{"compound": "antipolar orthorhombic (Pbca) ZrO2 with Ga on 12.5% of the cation sites and compensating vacancies on 3.12% of the O sites", "system": "clamped to the polar phase's (001) plane at +2% biaxial strain, in its own lowest orientation, one quasi-random Zr28Ga4O62 cell", "method": "DFT-PBEsol", "remark": "not checked against measurements", "energy with respect to the monoclinic-phase film [meV per formula unit]": 82.0}